We ran optB88-vdW//rev-vdW-DF2 on the reaction HCOOH* → HCOO* + H* on Ru(10-15) precovered with 1.8 acac per nm² (1.69 nm² cell, acac: acetylacetonate) (remark: the same calculation in rev-vdW-DF2 missed its lab check on clean surfaces' barriers; the barrier may be far too high, as the path may not begin at the reactant's lowest pose; any barrier to entering the layer is left out) and found that its transition-state level on the energy profile, with the gas-phase reactant as zero is -1.03 eV.